DFT results

threefold-coordinated N with a dangling bond (bonded to two Si and one Ga) near Si<sub>3</sub>N<sub>4</sub>/GaN interfaces on polar GaN faces, 1.3 Å into the amorphous Si3N4 from interface 1, the Ga face, (0001), of GaN against Si3N4, Fermi level at the VBM of GaN, against H2 molecules by DFT (r2SCAN) (remark: one site in one model; not checked against measurements) → formation energy from the H-passivated site (charge +1) 1.76 eV, formation energy from the H-passivated site (charge -1) 2.65 eV
an O dangling bond (backed by one Ge) near the interface of GeO2 on Ge(110), 1.6 Å into the amorphous GeO2 from interface 1, Fermi level at the VBM of Ge, against H2 molecules by HISS (remark: one site in one model; the defect moves or rebonds away from this site; its rebonding leaves an atom further out short of a bond; not checked against measurements) → formation energy from the H-passivated site (charge 0) 1.59 eV